{"compound": "gaseous HfCp(OMe)2⁻", "system": "singlet, anion of: (cyclopentadienyl)dimethoxohafnium", "method": "ωB97X-D3(BJ)", "remark": "more diffuse functions might bind the anion more; the ion is at best metastable", "shortest Hf–C bond length (central atom to ligand) [angstrom]": 2.444, "largest Hf–C separation between centre and ligand [angstrom]": 2.607, "Hf–O distance (center to ligand) [angstrom]": 1.968, "minimum angle between the Hf–Cp and Hf–O axes [deg]": 115, "∠(Cp–Hf–O)_max [deg]": 130, "O–Hf–O interatomic angle [deg]": 115}
{"compound": "bare Ru(0001)", "system": "reaction HfCp(NMe2)3 → C11H22HfN3* + H* (by C-H scission; HfCp(NMe2)3 = (cyclopentadienyl)tris(dimethylamido)hafnium) at a full inhibitor layer of 1,3-dimethylimidazol-2-ylidene (bound by IMe → C5H7N2* + ½ H2; 3.8 per nm²), 1.57 nm² cell, gas at 10 Pa", "method": "transition-state theory on optB88-vdW//r2SCAN+rVV10", "remark": "not checked against measurements; from a constrained structure, not a true saddle; the final products' energy is unknown; with estimated vibrations", "base-10 logarithm of the per-site net rate in s⁻¹ at 150 °C, assuming no competing reactions": -43.6, "base-10 logarithm of the per-site net rate in s⁻¹ at 250 °C, assuming no competing reactions": -36.6, "base-10 logarithm of the per-site net rate in s⁻¹ at 350 °C, assuming no competing reactions": -31.8}
{"compound": "amorphous SiO2 with 4.1 OH per nm²", "system": "reaction C2H3O2* + H2O → AcOH + OH* at a full inhibitor layer of acetic acid (bound by AcOH + OH* → C2H3O2* + H2O; 3.4 per nm²), 1.45 nm² cell, gas at 10 Pa", "method": "transition-state theory on r2SCAN+rVV10", "remark": "this method missed its lab check on layers' densities and losses; one patch of a glass that a learned potential made; the loss may only thin the layer; the saddle covers only part of the step; the slab has a lower form", "base-10 logarithm of the per-site net rate in s⁻¹ at 150 °C, assuming no competing reactions": 1.2, "base-10 logarithm of the per-site net rate in s⁻¹ at 250 °C, assuming no competing reactions": 1.0, "base-10 logarithm of the per-site net rate in s⁻¹ at 350 °C, assuming no competing reactions": 0.9, "base-10 logarithm of the per-site net rate in s⁻¹ at 450 °C, assuming no competing reactions": 0.8}
{"compound": "bare Mo(110)", "system": "MoO2Cl2 adsorbed on a full inhibitor layer of acetylacetone (enol) (bound by Hacac → C5H7O2* + ½ H2; 3.3 per nm²), less one molecule per cell,, 1.54 nm² cell", "method": "r2SCAN+rVV10", "closest O···Mo contact, O of the molecule to Mo of the surface [angstrom]": 2.06, "precursor Mo height above the top non-hydrogen atom of the undisturbed layer [angstrom]": -0.7, "sum of the Bader net atomic charges over the adsorbed molecule [e]": -1.47}
{"compound": "wurtzite-structure AlN containing 25 at.% calcium and 25 at.% hafnium relative to total cations", "system": "zero stress, single Al24Ca12Hf12N48 SQS, monodomain state", "method": "r2SCAN+rVV10", "remark": "this method missed its lab check", "piezoelectric modulus d33 [pm/V]": 35.3, "piezoelectric modulus d31 [pm/V]": -12.3, "piezoelectric modulus d15 [pm/V]": -3.7, "d33,f of a substrate-clamped film along the c axis [pm/V]": 17.38}
{"compound": "rutile TiO2 with 2 Y_Ti and 1 V_O per 8-f.u. cell", "system": "lowest-energy configuration found, (101) film coherently strained to IrO2, space group P1", "method": "r2SCAN+rVV10", "remark": "not checked against measurements; the rutile cell is partly reconstructed", "calculated band gap [eV]": 3.0}
{"compound": "a-Al2O3 with a surface OH coverage of 7.2 per nm²", "system": "reaction SiMe2Cl2 → SiMe2Cl* + Cl* (SiMe2Cl2 = dichlorodimethylsilane), A = 1.11 nm² per cell", "method": "ωB97M-V//r2SCAN+rVV10", "remark": "not checked against measurements; a product has no bond to the surface, and might desorb; one patch of a glass that a learned potential made; the slab has a lower form", "energy change from isolated reactants to adsorbed products, surface annealed [eV]": -1.40}
{"compound": "gaseous Al(N(CH3)2)F2", "system": "10 Pa in 100 Pa of N2", "method": "unimolecular rate theory on r2SCAN-D4//PBE0-D3(BJ)", "remark": "the same calculation in ωB97M-V missed its lab check on main-group rates", "log10(total rate constant/s⁻¹) for single-step unimolecular thermal decomposition at 100 °C": -7.5, "log10(total rate constant/s⁻¹) for single-step unimolecular thermal decomposition at 200 °C": -3.0, "log10(total rate constant/s⁻¹) for single-step unimolecular thermal decomposition at 300 °C": -0.2, "log10(total rate constant/s⁻¹) for single-step unimolecular thermal decomposition at 400 °C": 1.8, "T at which k_uni,tot = 0.01 s⁻¹ (one-step decomposition) [°C]": 230}
{"compound": "zircon-type ZrSiO4", "system": "Ga_Zr", "method": "r2SCAN with HSE06 band edges", "remark": "this method missed its lab check", "maximum stable charge state [e]": 1}
{"compound": "gaseous SnH2(NMe3)⁺", "system": "doublet, cation of: dihydrido(trimethylamine)tin", "method": "ωB97X-D3(BJ)", "ZPE correction [eV]": 3.730}
{"compound": "peroxide state of self-trapped holes (charge +2) in amorphous Ga-Zn oxide with cation ratio Ga:Zn = 1:2", "system": "localized within a few Å of a VBM O site, initial d(O–Zn) = 1.86, 1.87, 1.87 Å, E_F = E_CBM, vs. the pristine film", "method": "DD-PBE0", "remark": "a learned potential made the glass; not checked against measurements, and a related check on crystals missed; one site in one model", "formation energy of the defect in the +2 charge state [eV]": 5.94}
{"compound": "HF/bixbyite-Y2O3(111) (clean surface)", "system": "coverage 0.52 per nm², reacted: split into F (on Y) and H (on O), 1 F-H bond opened", "method": "r2SCAN+rVV10", "shortest F(adsorbate)-Y(surface) bond length [angstrom]": 2.40, "shortest H(adsorbate)-O(surface) bond length [angstrom]": 0.96}
{"compound": "La5Pb3As", "space_group": "P63/mcm", "system": "r2SCAN structure", "method": "DFT (r2SCAN)", "remark": "its Fermi surface is small, so slight doping could change this greatly", "Sharvin conductance per unit area through the (0001) plane [×10¹⁵ S/m²]": 0.0266, "Sharvin conductance per unit area through the (10-10) plane [×10¹⁵ S/m²]": 0.0199, "Sharvin conductance per unit area through the (11-20) plane [×10¹⁵ S/m²]": 0.0201, "Sharvin conductance per unit area through the (10-11) plane [×10¹⁵ S/m²]": 0.0241}
{"compound": "amorphous In-Ga-Zn oxide (In:Ga:Zn = 1:3:2)", "system": "O atom (bonded to 1 In and 2 Ga; to 1 In and 3 Ga without the defect; 3.60 Å from the defect) at interstitial H (charge +1; as a hydroxyl; nearest metals Zn at 2.4 Å, Ga at 2.4 Å, In at 2.7 Å, Zn at 3.1 Å and In at 3.1 Å)", "method": "DFT (r2SCAN)", "remark": "such values missed their lab check; a learned potential made the glass", "¹⁷O quadrupolar coupling constant C_Q [MHz]": 4.21, "asymmetry parameter η of the electric field gradient tensor": 0.51}
{"compound": "rutile GeO2", "space_group": "No. 136", "system": "V_Ge, charge -1, spin 1/2, about Cs symmetry, nucleus: O with 1 O at 1.33 Å and 2 Ge at 1.93 to 2.03 Å, 1.33 Å from the atom with the most spin", "method": "r2SCAN on HSE06 geometries", "remark": "the state is in doubt", "e²qQ/h for ¹⁷O [MHz]": -12.6, "N↑ − N↓ in the atom's Voronoi cell [electrons]": 0.159}
{"compound": "O vacancy in low-density a-InGaZnO4 (density 4.75 g/cm³)", "system": "168-atom supercell, sample 4", "method": "HSE06 + transition-state theory with r2SCAN prefactors", "remark": "a learned potential made the glass; not checked against measurements; corrected for the glass's own relaxation", "trap-limited defect diffusivity at 100 °C as log10(D in cm²/s), E_F at the CBM, trapping in charge state 0": -25.0, "trap-limited defect diffusivity at 200 °C as log10(D in cm²/s), E_F at the CBM, trapping in charge state 0": -19.9, "trap-limited defect diffusivity at 300 °C as log10(D in cm²/s), E_F at the CBM, trapping in charge state 0": -16.7, "trap-limited defect diffusivity at 400 °C as log10(D in cm²/s), E_F at the CBM, trapping in charge state 0": -14.4}
{"compound": "La2Si2O7 (amorphous)", "system": "reaction La-O + HF → La-F + H-O of one molecule with one La-O bond, one typical site: 2.46 Å bond, attacked La with 6 O neighbors, leaving O with 1 Si and 2 La neighbors, angles to the bond 120° and 132°", "method": "r2SCAN+rVV10", "remark": "this method missed its lab check on reaction energies; a learned potential made the glass; other bonds change too; the search is unsure in glasses with a metal; the molecule falls apart with no barrier", "reaction free energy (25 °C, 1 bar of each gas) [eV]": -0.07, "reaction free energy (400 °C, 1 bar of each gas) [eV]": 0.52, "reaction free energy (900 °C, 1 bar of each gas) [eV]": 1.29}
{"compound": "interstitial H at the Si-terminated CoSi2(111)/Ta-terminated WC-type TaN(0001) coincidence interface", "system": "area per solute 0.86 nm², supercell with 7:12 surface cells, rotation angle 10.9°, in-plane strains in TaN of -2.2% and -2.2%", "method": "RPBE", "remark": "not checked against measurements; an idealized interface, with no sites tried inside the TaN", "E_seg at the most stable site, relative to a bulk CoSi2 interstitial site (negative = bound) [eV]": -1.18}
{"compound": "an extra Al atom in amorphous Cu50Zr50", "system": "relaxed from the largest voids, mean over sites", "method": "DFT (r2SCAN)", "remark": "this method missed its lab check; a learned potential made the glass; other atoms move most in some hops; single hops understate the barrier to diffusion", "lowest barrier for a single hop [eV]": 0.76}
{"compound": "the Si vacancy on Si-terminated C40 VSi2(10-11)", "system": "top atoms shifted to the lowest form found in the cut's own cell", "method": "DFT (PBEsol)", "remark": "not checked against measurements; uses lower magnetic states in which it wasn't relaxed; this form of the face wouldn't be stable in equilibrium", "300 °C effective formation energy referred to the bulk crystal at stoichiometry [eV]": 0.34}
{"compound": "adlayer of Cp on Si-terminated CoSi2(111)", "system": "in-plane cell area 1.49 nm²", "method": "rev-vdW-DF2", "work function at a coverage of 2.7 per nm² [eV]": 3.91, "adsorbate Bader charge, averaged over the adlayer, at 2.7 adsorbates/nm² [e]": -0.90, "work function at a coverage of 4.0 per nm² [eV]": 4.06, "adsorbate Bader charge, averaged over the adlayer, at 4.0 adsorbates/nm² [e]": -0.97, "work function at a coverage of 4.7 per nm² [eV]": 4.06, "adsorbate Bader charge, averaged over the adlayer, at 4.7 adsorbates/nm² [e]": -0.92}
{"compound": "amorphous gallium-zinc oxide (1:5 Ga:Zn)", "system": "O atom (bonded to 4 Zn; 3.87 Å from the defect) at an O vacancy holding two H (charge +2; as one H on metal and a hydroxyl; the missing O was bonded to 2 Ga and 1 Zn; nearest metals Ga at 1.4 Å, Zn at 1.9 Å, Ga at 2.3 Å, Zn at 3.6 Å and Zn at 3.6 Å)", "method": "LAK on r2SCAN geometries", "remark": "such values missed their lab check; a learned potential made the glass; includes a lasting rearrangement of the glass", "¹⁷O quadrupolar coupling constant C_Q [MHz]": 3.13}
{"compound": "c-BP", "system": "O_P, 1 × 10²⁰ cm⁻³ neutral defects, each with 1 unpaired spin", "method": "PBEsol (partly with r2SCAN force constants) + T-matrix and Boltzmann transport", "remark": "the same calculation in r2SCAN missed its lab check; leaves out scattering by the defect's spin or reorientation; from a small supercell, whose images affect the defect strongly", "mode-averaged phonon-defect scattering rate at 1.5 THz with only the interatomic force constants (IFCs) perturbed [ns⁻¹]": 0.082, "mode-averaged phonon-defect scattering rate at 2 THz with only the interatomic force constants (IFCs) perturbed [ns⁻¹]": 0.27, "mode-averaged phonon-defect scattering rate at 3 THz with only the interatomic force constants (IFCs) perturbed [ns⁻¹]": 1.6, "mode-averaged phonon-defect scattering rate at 4 THz with only the interatomic force constants (IFCs) perturbed [ns⁻¹]": 6.4, "mode-averaged phonon-defect scattering rate at 6 THz with only the interatomic force constants (IFCs) perturbed [ns⁻¹]": 82, "mode-averaged phonon-defect scattering rate at 8 THz with only the interatomic force constants (IFCs) perturbed [ns⁻¹]": 73}
{"compound": "rutile TiO2", "space_group": "P42/mnm", "system": "interstitial H, charge +1, Cs symmetry, local vibrational mode: the highest of 2, mainly a stretch of O-H", "method": "DFT (r2SCAN)", "remark": "the perfect host has unstable modes in r2SCAN; the neighbours' giving way would lower it by roughly 1%", "anharmonic fundamental wavenumber without mode coupling [cm⁻¹]": 3322, "anharmonic wavenumber of the first overtone [cm⁻¹]": 6417, "anharmonically corrected fundamental band position after H-to-D exchange [cm⁻¹]": 2459, "hydrogen-to-deuterium ratio of anharmonic vibrational wavenumbers": 1.351, "anharmonic frequency shift relative to the harmonic value [%]": -5.8}
{"compound": "gaseous Ga(Me-amd)", "system": "name: (N,N'-dimethylacetamidinato)gallium", "method": "ωB97M-V//ωB97X-D3(BJ)", "remark": "the ion is at best metastable", "Ga(4p) character of the attached electron's orbital in the anion's rearranged structure [%]": 95, "root-mean-square (RMS) radius of the attached electron's orbital in the structurally rearranged anion [angstrom]": 2.8}
{"compound": "the gas-phase reaction PCl3 + HF → PFCl2 + HCl", "method": "r2SCAN-D4//PBE0-D3(BJ)", "reaction enthalpy change, ΔH_rxn (298 K) [kJ mol⁻¹]": -32.9}
{"compound": "an isolated pair of neutral Nb and I atoms", "system": "lowest electronic state found, head-on collision, by centre-of-mass energy", "method": "scalar-relativistic ωB97M-V", "remark": "not checked against measurements", "internuclear separation at closest approach for E = 1000 eV [angstrom]": 0.708, "internuclear separation at closest approach for E = 3000 eV [angstrom]": 0.506}
{"compound": "hydroxylated monoclinic HfO2(-111), with 2.3 terminal OH and 2.3 bridging OH per nm²", "system": "surface O atom (bonded to H and Hf, and to Mo of the adsorbate; donating an H bond to O; 0.1 Å above the adsorbate-free surface's top heavy atom) beside intact adsorbed MoF6, coverage 0.76 per nm²", "method": "r2SCAN on r2SCAN+rVV10 geometries", "remark": "partly dissociated, with a bond stretched by over 18%", "atoms-in-molecules (AIM) charge on O in the ground state [e]": -1.21, "net Bader charge of the core-ionized oxygen atom, core-hole charge included [e]": -0.86}
{"compound": "splitting of Si(OSiH3)3–CH3 (a cluster mimicking low-k organosilica) at the Si–C bond by HF2⁻ under aqueous conditions", "system": "associative attack at 1 molar etchant, with 3 more water molecules included explicitly", "method": "ωB97M-V/SMD//B3LYP-D4", "remark": "this method missed its lab check", "complexation free energy at 25 °C (reactant complex minus separated reactants) [kJ mol⁻¹]": 32.7, "Gibbs free energy of the first transition state (Si-F bond formation) relative to the separated reactants at 25 °C [kJ mol⁻¹]": 59.7, "relative Gibbs energy of the intermediate adduct (25 °C, separated reactants taken as zero) [kJ mol⁻¹]": 49.8, "ΔG_TS2 relative to the free reactants (Si-C breaking with H transfer, T = 25 °C) [kJ mol⁻¹]": 159.4, "product-complex free energy at 25 °C, referenced to the free reactants [kJ mol⁻¹]": -90.4}
{"compound": "β-Ga2O3", "system": "nearest-neighbor H_i–C_O pair, charge -1, at a 3-fold site of O, Cs symmetry, atom: the defect's H, with 1 C as neighbours", "method": "DFT (r2SCAN)", "Einstein frequency along the stiffest axis (all other atoms fixed) [cm⁻¹]": 3065, "ν̃_E (intermediate-stiffness axis, all other atoms fixed) [cm⁻¹]": 883, "Einstein-oscillator wavenumber ν̃_E for one atom vibrating along its axis of smallest force constant in an otherwise rigid lattice [cm⁻¹]": 849}
{"compound": "ZrSi2 (zirconium silicide)", "space_group": "No. 63", "system": "off-center substitutional O at the Si site, Si 4c site with nearest-neighbor Si at 2.60 Å", "method": "DFT (r2SCAN)", "remark": "not checked against measurements", "relative formation energy of O (most stable site = 0) under extreme Zr-rich conditions, at which a native defect forms at no energy cost [eV]": 0.84, "relative formation energy of O (most stable site = 0) under extreme Si-rich conditions, at which a native defect forms at no energy cost [eV]": 1.85, "formation energy relative to the most stable O site, at the midpoint of the chemical potential range [eV]": 0.84}
{"compound": "reaction Mo(N(CH3)2)4* + H* → Mo(N(CH3)2)3* + HN(CH3)2* on Si-terminated tetragonal MoSi2(112)", "method": "r2SCAN+rVV10//rev-vdW-DF2", "remark": "the same calculation in rev-vdW-DF2 missed its lab check; the path may rise further; only an estimate, as no saddle converged", "transition-state energy relative to the separately adsorbed reactants [eV]": 0.78}